VCo3N (No. 221), +1.5% equibiaxial strain in (001), other strain components zero by RPBE -> net magnetization 0.99 μB per atom
MoMn3O8 (No. 10), biaxially strained by -2% in the (001) plane by SevenNet-l3i5 (machine-learned potential) -> strain energy per atom 5.000 meV/atom, average in-plane stress (tensile positive) -3.488 GPa
Hf2Si2SO7 (Cm), +5.4% shear strain between [100] and [010] by HSE06@PBE -> calculated VBM–CBM gap 4.94 eV
SiO2 (I41/amd) by r2SCAN meta-GGA -> calculated VBM–CBM gap 7.18 eV; vs measured: SiO2 (amorphous, fused silica): band gap = 8.9 eV
LaIrGe3 (No. 107), at 6 GPa by LDA (VWN) -> density of states N(E) averaged over approximately E_F ± 0.2 eV 0.312 states/eV per atom
niobium(IV) sulfide (No. 136) by GGA-PBEsol -> crystal density 4.399 g/cm³, nearest-neighbor distance averaged over all atoms 2.409 Å, length of lattice vector a 6.003 Å, lattice parameter c 3.290 Å, mean distance between the niobium site and the 6 closest atoms 2.434 Å; vs measured: NbS2 (rhombohedral, R3m): density = 4.4 g/cm³ (298 K)
Bh CoPt (P-6m2), at 6 GPa by LAK -> net magnetization 1.19 μB per atom; vs measured: CoPt (tetragonal, P4/mmm) at ambient pressure: saturation moment per atom = 1.18 μB
SrGaAl2Si (No. 164), [1-100] axis strained uniaxially by +2% by RPBE -> density of states N(E) averaged over approximately E_F ± 0.2 eV 0.318 states/eV per atom